First-principles data

[DFT-r2SCAN] SnSi2Ge3 in I-4m2: harmonic mean of the directional hole effective masses = 0.108 m₀, G_Hill = 51.90 GPa, Hill-averaged Young's modulus = 125.8 GPa, elastic stiffness c11 = 149.8 GPa, elastic stiffness c12 = 20.78 GPa
[LAK] hexagonal ordered Ga0.25Sc0.75N in #187: theoretical VBM–CBM gap = 1.9 eV
[DFT-PBEsol] tetragonal LaPdSb2 in #129: formation enthalpy = -0.9 eV/atom
[DFT-PBEsol] rock-salt SnSb in Fm-3m, +2.4% biaxial strain in the (001) plane, other dimensions held: electronic density of states near the Fermi level (within about 0.2 eV) = 0.486 states/eV per atom, average vF = 12.88 10⁵ m/s, ΔE vs. the undeformed cell = 15.13 meV atom⁻¹, average in-plane stress (tensile positive) = 3.298 GPa
[DFT-PBEsol] trigonal HgZn2SeTe2 in #156 (remark: without LO-TO splitting): highest phonon wavenumber at q = 0 (without LO–TO splitting) = 214 cm^-1
[PBE+D3] hexagonal Zn3PAs in #187: mean atomic volume = 20 Å3/atom
[rVV10] VCoP2S6 in C2: ρ = 3.132 g/cm^3, mean distance to the closest neighbouring atom = 2.146 Å, lattice parameter along the a axis = 5.876 Å, lattice constant b = 10.36 Å, c-axis length = 6.629 Å, lattice parameter β (conventional cell) = 106.9 degrees
[r²SCAN+rVV10] NbMoS2Se2 in P-6m2: electronic density of states near the Fermi level (within about 0.2 eV) = 0.523 states/eV per atom